Computed values

## HfSnS2Te2 [P-3m1, #164], neutral tin antisite on the hafnium site, 24-atom supercell, referenced to the pure elements
optB88-vdW results
defect formation energy: 3.16 eV

## Cu6BiO8 [Fm-3m], neutral Bi interstitial, 30-atom cell, from the pure elements
SevenNet-0 (machine-learned potential) results
defect formation energy: -0.21 eV